Computed values

Ti3NiGe2Si2 (Pm), V substituting for Ti (6-fold site), 1 in 12 by PBEsol → N(E) within ~0.4 eV of EF 0.583 states/eV per atom
Au6CuInSn8 (P-3m1, trigonal), Au_i^0 defect, 48 atoms/cell by HSE12s → N(E) within ~0.4 eV of EF 0.315 states/eV per atom
L12 CrPt3 (Pm-3m, cubic), Co_Pt defect, site fraction 1/24 by r2SCAN (remark: doubtful: the cells may be in different spin or electronic states, so their differences needn't come from the stated change) → N(E) within ~0.4 eV of EF 1.016 states/eV per atom, spin polarization ratio near the Fermi energy 52.34 %, cell spin magnetic moment 26.64 μ_B
MgNi9Y2 (C2/m, monoclinic), Hf_Y defect, site fraction 1/6 by r2SCAN → N(E) within ~0.4 eV of EF 0.804 states/eV per atom, spin polarization ratio near the Fermi energy -36.09 %, cell spin magnetic moment 6.687 μ_B, maximum atom-resolved spin moment 0.421 μ_B
CoRuSi2Y2 (P-4m2, tetragonal), V_Ru^0 defect, 24 atoms/cell by LDA → N(E) within ~0.4 eV of EF 0.676 states/eV per atom
B3Ru2 (P6_3/mmc, hexagonal) by LDA (VWN) → N(E) within ~0.4 eV of EF 0.213 states/eV per atom
Fe2CoNi3 (Cmmm), neutral C interstitial, 36-atom cell by HSE03 → N(E) within ~0.4 eV of EF 0.310 states/eV per atom, spin polarization ratio near the Fermi energy -22.51 %, cell spin magnetic moment 60.74 μ_B, maximum atom-resolved spin moment 3.342 μ_B
lautite (AsCuS), Cl_S defect, site fraction 1/8 by HSE06 → N(E) within ~0.4 eV of EF 0.139 states/eV per atom
PdNiAuIn2 (P3m1) by BEEF-vdW → N(E) within ~0.4 eV of EF 0.455 states/eV per atom
Si2Ta (P3_112, trigonal), Rh_Si defect, site fraction 1/18 by PBEsol → N(E) within ~0.4 eV of EF 0.360 states/eV per atom
ZrRu17 (C2/m), close pair by optB88-vdW → N(E) within ~0.4 eV of EF 0.905 states/eV per atom
In3Pt12Zr (P4/mmm, tetragonal), Ga_In defect (site 2 of 2), site fraction 1/6 by r2SCAN → N(E) within ~0.4 eV of EF 0.555 states/eV per atom
CoCrP2 (P21/m) by r2SCAN → N(E) within ~0.4 eV of EF 0.610 states/eV per atom
Mg5NiPt6 (Immm, orthorhombic) by HSE06 → N(E) within ~0.4 eV of EF 0.304 states/eV per atom
HfTe8TiZr2 (P2/m, monoclinic), Br_Te defect (next to 1 Ti and 2 Zr), site fraction 1/16 by optB88-vdW → N(E) within ~0.4 eV of EF 0.421 states/eV per atom
AsCu3S4 (P-43m, cubic), Na_As defect, site fraction 1/4 by PBEsol → N(E) within ~0.4 eV of EF 0.488 states/eV per atom
C4Ta3Zr (I4/mmm, tetragonal), V_C^0 defect (next to 4 Ta and 2 Zr), 32 atoms/cell by MS-PBEl → N(E) within ~0.4 eV of EF 0.305 states/eV per atom
SrAuSi (P-3m1) by optB88-vdW → N(E) within ~0.4 eV of EF 0.628 states/eV per atom
AgGePt2 (C2/m, monoclinic) by r²SCAN+D3(BJ) → N(E) within ~0.4 eV of EF 0.318 states/eV per atom
Sc2MoCr (P4mm), neutral Cr vacancy, 32-atom cell by HISS → N(E) within ~0.4 eV of EF 0.570 states/eV per atom
Nb6WC2N5 (P1) by LDA → N(E) within ~0.4 eV of EF 0.310 states/eV per atom
PtInF6 (P-1), neutral H interstitial, 32-atom cell by PBEsol → N(E) within ~0.4 eV of EF 0.216 states/eV per atom
F6MgNaRb2 (Fm-3m, cubic) by WC → N(E) within ~0.4 eV of EF 1.435 states/eV per atom
Mg6ZnIn2 (P-62m), neutral In vacancy, 27-atom cell by vdW-DF2 → N(E) within ~0.4 eV of EF 0.386 states/eV per atom